DFT results

Sr2CuO3 in Immm, #71, +1.2% biaxial strain in the (001) plane / PBEsol+DMFT / largest long-lived d-shell local moment in the paramagnetic state 0.118 μB / largest instantaneous d-electron local moment 0.754 μB / quasiparticle mass renormalisation 1.528
NiS2 in Pa-3, on the lattice of AgS2 / PBEsol+DMFT / largest long-lived d-shell local moment in the paramagnetic state 0.800 μB / largest instantaneous d-electron local moment 1.222 μB / quasiparticle mass renormalisation 2.630
Pt2Co3 in R-3m / PBEsol+DMFT / largest long-lived d-shell local moment in the paramagnetic state 1.280 μB / largest instantaneous d-electron local moment 1.773 μB / quasiparticle mass renormalisation 2.760
ZrTaNb2N4 in Pmm2, #25 / PBEsol+DMFT / largest long-lived d-shell local moment in the paramagnetic state 0.097 μB / largest instantaneous d-electron local moment 1.580 μB / quasiparticle mass renormalisation 1.055
CrAlSe3 in Cmc21, #36 / PBEsol+DMFT / largest long-lived d-shell local moment in the paramagnetic state 3.258 μB / largest instantaneous d-electron local moment 3.453 μB
BaMnO2 in Cmcm, #63, on the lattice of BaCuO2 / PBEsol+DMFT / largest long-lived d-shell local moment in the paramagnetic state 4.701 μB / largest instantaneous d-electron local moment 4.732 μB
YNi2B2C in I4/mmm, #139, -2.4% biaxial strain in the (100) plane / PBEsol+DMFT / largest long-lived d-shell local moment in the paramagnetic state 0.036 μB / largest instantaneous d-electron local moment 1.036 μB / quasiparticle mass renormalisation 1.155
Pd4S in P-421c, #114, -1% uniaxial strain along [110] / PBEsol+DMFT / largest long-lived d-shell local moment in the paramagnetic state 0.033 μB / largest instantaneous d-electron local moment 0.714 μB / quasiparticle mass renormalisation 1.089
fct FePt / PBEsol+DMFT / largest long-lived d-shell local moment in the paramagnetic state 2.670 μB / largest instantaneous d-electron local moment 2.872 μB
NiSi in C2/m, #12 / PBEsol+DMFT / largest long-lived d-shell local moment in the paramagnetic state 0.000 μB / largest instantaneous d-electron local moment 0.967 μB / quasiparticle mass renormalisation 1.127
Ta2Co in I4/mcm / PBEsol+DMFT / largest long-lived d-shell local moment in the paramagnetic state 0.045 μB / largest instantaneous d-electron local moment 1.435 μB / quasiparticle mass renormalisation 1.076
LiNbO2 in P63/mmc / PBEsol+DMFT / largest long-lived d-shell local moment in the paramagnetic state 0.034 μB / largest instantaneous d-electron local moment 1.511 μB
CoAg5 in Cmmm, #65 / PBEsol+DMFT (remark: not the ground state) / largest long-lived d-shell local moment in the paramagnetic state 1.877 μB / largest instantaneous d-electron local moment 1.953 μB
2H-MoTe2 in P63/mmc, #194, +0.75% uniaxial strain along [1-100] / PBEsol+DMFT / largest long-lived d-shell local moment in the paramagnetic state 0.000 μB / largest instantaneous d-electron local moment 1.794 μB
NdCoSi3 in I4mm, #107 / PBEsol+DMFT / largest long-lived d-shell local moment in the paramagnetic state 0.049 μB / largest instantaneous d-electron local moment 1.315 μB / quasiparticle mass renormalisation 1.078
IrNiCu in P3m1, on the lattice of CoNiCu / PBEsol+DMFT / largest long-lived d-shell local moment in the paramagnetic state 0.208 μB / largest instantaneous d-electron local moment 1.032 μB / quasiparticle mass renormalisation 1.440
MoCu3 in Pmmn, #59 / PBEsol+DMFT / largest long-lived d-shell local moment in the paramagnetic state 0.566 μB / largest instantaneous d-electron local moment 1.937 μB / quasiparticle mass renormalisation 1.343
Co2CrTe4 in P-42m, #111 / PBEsol+DMFT (remark: not the ground state) / largest long-lived d-shell local moment in the paramagnetic state 0.879 μB / largest instantaneous d-electron local moment 2.358 μB / quasiparticle mass renormalisation 2.152
Ta2VCN2 in Cm, #8, on the lattice of Ta2NbCN2 / PBEsol+DMFT / largest long-lived d-shell local moment in the paramagnetic state 0.267 μB / largest instantaneous d-electron local moment 1.724 μB / quasiparticle mass renormalisation 1.171
Sc3CoIn2 in P4/mmm, #123, +1.2% biaxial strain in the (110) plane / PBEsol+DMFT / largest long-lived d-shell local moment in the paramagnetic state 0.517 μB / largest instantaneous d-electron local moment 1.497 μB / quasiparticle mass renormalisation 1.336
SrCu2O3 in Cmmm, #65, at 10 GPa / PBEsol+DMFT / largest long-lived d-shell local moment in the paramagnetic state 0.774 μB / largest instantaneous d-electron local moment 0.913 μB
Y2NiZn in P4/mmm, #123, on the lattice of Y2AuZn / PBEsol+DMFT / largest long-lived d-shell local moment in the paramagnetic state 0.100 μB / largest instantaneous d-electron local moment 1.024 μB / quasiparticle mass renormalisation 1.133
Fe6BGe2 in P-62m, #189 / PBEsol+DMFT / largest long-lived d-shell local moment in the paramagnetic state 1.730 μB / largest instantaneous d-electron local moment 2.256 μB
LaNi2As2 in P-3m1, #164 / PBEsol+DMFT / largest long-lived d-shell local moment in the paramagnetic state 0.088 μB / largest instantaneous d-electron local moment 1.029 μB / quasiparticle mass renormalisation 1.283